Calculated properties

Within r2SCAN, monoclinic CaO2Si in P2_1 is found to have a net spin moment of 0.00 μ_B/atom. ThScAu2InSn in I-4 was studied in r2SCAN, where its calculated bandgap equals 0.16 eV. Within r2SCAN+rVV10, monoclinic At6CdFr2Sr in P2_1/c is found to have an average volume per atom of 47.2 Å³/atom. triclinic O7V3 in P1 was studied in r2SCAN, where its volumetric mass density equals 3.93 g/cc and its cohesive energy (E_coh) equals 5.86 eV per atom. When O7V3 (C2/c) is measured, the density is 3.58 g/cm³.